{"compound": "D019 YAl3", "space_group": "P63/mmc", "method": "r²SCAN", "N(E) within ~0.2 eV of EF [states/eV per atom]": 0.310}